compound; space group; theory; result
tetragonal TiTaO4; P-42_1m; r²SCAN+U; "average linear thermal expansion coefficient at 300 K from r2SCAN+U in the full quasi-harmonic approximation 3.6 ppm/°C; r²SCAN+U fraction of the positive part of CTE(300 K) compensated by modes with γi < 0 14 %; r2SCAN+U lattice thermal conductivity divided by linear CTE at 300 K 2.92 MW/m"
rhombohedral MgTi(BO3)2; R-3; r²SCAN+U; "average linear thermal expansion coefficient at 300 K from r2SCAN+U in the full quasi-harmonic approximation 7.6 ppm/°C; r²SCAN+U fraction of the positive part of CTE(300 K) compensated by modes with γi < 0 0.00 %"
orthorhombic PtTiO4; Cmmm; r²SCAN+U; "average linear thermal expansion coefficient at 300 K from r2SCAN+U in the full quasi-harmonic approximation 4.9 ppm/°C; r²SCAN+U fraction of the positive part of CTE(300 K) compensated by modes with γi < 0 4 %; r2SCAN+U lattice thermal conductivity divided by linear CTE at 300 K 6.15 MW/m"
monoclinic Nd7Mn9O28; Pm; r²SCAN+U; "average linear thermal expansion coefficient at 300 K from r2SCAN+U in the full quasi-harmonic approximation 7.2 ppm/°C; r²SCAN+U fraction of the positive part of CTE(300 K) compensated by modes with γi < 0 0.00 %"
BaMnO3; P63cm; r²SCAN+U; "average linear thermal expansion coefficient at 300 K from r2SCAN+U in the full quasi-harmonic approximation 9.2 ppm/°C; r²SCAN+U fraction of the positive part of CTE(300 K) compensated by modes with γi < 0 5 %"
BaCu2O4; C2/m; r²SCAN+U; "average linear thermal expansion coefficient at 300 K from r2SCAN+U in the full quasi-harmonic approximation 12.3 ppm/°C; r²SCAN+U fraction of the positive part of CTE(300 K) compensated by modes with γi < 0 0.00 %; CLTE along the lowest-expansion direction (300 K, r2SCAN+U) 0.5 ppm/°C; r2SCAN+U maximum principal thermal expansivity at 300 K 21.5 ppm/°C"